{"compound": "gaseous TiF4(thf)", "system": "name: tetrafluoro(tetrahydrofuran)titanium", "method": "ωB97M-V//ωB97X-D3(BJ)", "Ti-centred 3d character of the orbital holding the additional electron in the structurally relaxed anion [%]": 75, "F-centred 2p character of the orbital holding the additional electron in the structurally relaxed anion [%]": 13, "proportion of the added electron's orbital lying outside the occupied shells of the free atoms at the optimized anion geometry [%]": 11, "rms radius of the anion orbital holding the extra electron after geometry relaxation [angstrom]": 1.1}